DFT results

La3YIn12 in P4/mmm / r2SCAN / electrons per atom (filled shells, La 5d) 2.5 / band centre from the Fermi level (filled shells, La 5d) -2.07 eV / electrons per atom (filled shells, La 4f) 0.1 / band centre from the Fermi level (filled shells, La 4f) -1.13 eV / electrons per atom (filled shells, Y 4d) 2.3 / band centre from the Fermi level (filled shells, Y 4d) -2.05 eV